Simulation summary

rhombohedral Zn$_2$AgBa (11-20) surface in R-3m, no. 166, film thickness 9.0 Å
functional: MACE-MPA-0 (machine-learned potential)
surface formation energy: 0.58 J m⁻²